{"compound": "hydroxylated α-cristobalite SiO2(101) (single silanols, 4.9 OH/nm²)", "system": "band of the O-H stretch of weakly hydrogen-bonded OH bonded to Si (one mode per cell) at the reacting site before the step O-H* + SiH3(NiPr2) → O-SiH3* + HNiPr2, 1.6 nm² supercell", "method": "rev-vdW-DF2", "bond length averaged over the stretching bonds [Å]": 0.981}
{"compound": "clean 2×1-reconstructed Si(001) surface", "system": "band of the antisymmetric Si-H stretch of SiH2 bonded to Si (one mode per cell) at the reacting site after the step Si2H6(g) → Si2H5* + H* (at the two atoms of one dimer (bare Si and bare Si)), 2.4 nm² supercell", "method": "rev-vdW-DF2", "remark": "the product may have lower forms", "bond length averaged over the stretching bonds [Å]": 1.496}
{"compound": "hydroxylated α-Al2O3(0001) surface with 15.3 bridging OH groups per nm²", "system": "band of the antisymmetric Hf-O stretch of O bonded to two Al and Hf (mixed with the skeletal bend at Al bonded to six O; one mode per cell) at the reacting site after the step O-H* + O-HfCl3* → (O)2HfCl2* + HCl (earlier: HfCl4 binds at O-H and loses Cl as HCl), 1.4 nm² supercell", "method": "r2SCAN+rVV10", "remark": "the product may have lower forms", "bond length averaged over the stretching bonds [Å]": 1.921, "Cartesian interatomic force constant along the bond [eV/Å²]": 21.7}
{"compound": "β-Si3N4(0001) covered with NH2 (6.0 nm⁻²) and NH (6.0 nm⁻²)", "system": "band of the symmetric C-H stretch of CH2 bonded to two C (mixed with the symmetric C-H stretch of CH3 bonded to C; one mode per cell) at the reacting site after the step N-H* + Si(nPr)Cl3 → N-Si(nPr)Cl2* + HCl, 1.5 nm² supercell", "method": "rev-vdW-DF2", "remark": "the product may have lower forms", "bond length averaged over the stretching bonds [Å]": 1.106}
{"compound": "hydroxylated (010) face of β-phase Ga2O3 with singly coordinated OH at 5.8 nm⁻² and bridging OH at 5.8 nm⁻²", "system": "band of the O-H stretch of hydrogen-bonded OH bonded to Ga (2 modes per cell), 1.4 nm² supercell", "method": "PBEsol", "bond length averaged over the stretching bonds [Å]": 0.997}
{"compound": "2×1-reconstructed (100) face of germanium with one hydrogen atom chemisorbed on every dimer atom", "system": "band of the antisymmetric C-H stretch of CH3 bonded to N (the higher in wavenumber of 2 such; 3 modes per cell) at the reacting site after the step Ge-H* + Hf(NMe2)4 → Ge-Hf(NMe2)3* + HNMe2, 1.3 nm² supercell", "method": "r2SCAN+rVV10", "remark": "the product may have lower forms", "bond length averaged over the stretching bonds [Å]": 1.093, "Cartesian interatomic force constant along the bond [eV/Å²]": 29.7}